Q: What does r2SCAN give for a neutral native Ag interstitial ($\mathrm{Ag_{i}}$) in Ag$_5$PS$_4$Cl$_2$ [Cm] (36 atoms/cell)?
A: The largest shift of a host atom is 0.277 Å.

Q: What does GAM give for ScTi$_2$PtN [I4/mcm]?
A: The computed band gap is 0.00 eV.

Task: estimate the PBEsol result for the (010) surface of HgIn2PbCl4 [C2/m] (8.7 Å film).
Answer: electron affinity 3.41 eV

Task: estimate the rMS-RPBEl result for SrPdAuSn$_2$ [P4/nmm] (remark: doubtful: it includes the strain energy of another functional's geometry).
Answer: energy of formation -0.70 eV per atom